DFT results

Formula & Case & Method & Remark & ²H quadrupole coupling C_Q (eQV_zz/h) [MHz] & η_Q \\
\hline
InGaZnO4 in the amorphous state & H atom (neighbours Zn at 1.58 Å (which has 4 O), Zn at 1.90 Å (4 O); nearest O at 2.32 and 2.70 Å) at an O vacancy holding one H (charge -1; as H on metal; the missing O was bonded to 1 In and 3 Zn; nearest metals In at 1.4 Å, Zn at 2.2 Å, Zn at 2.4 Å, Zn at 3.0 Å and In at 3.2 Å) & LAK on r2SCAN geometries & such values missed their lab check, which had only other elements; a learned potential made the glass; metals trap two of the electrons, and in HSE06 such forms are almost never as stable as charge +1; includes a lasting rearrangement of the glass & 0.078 & 0.13 \\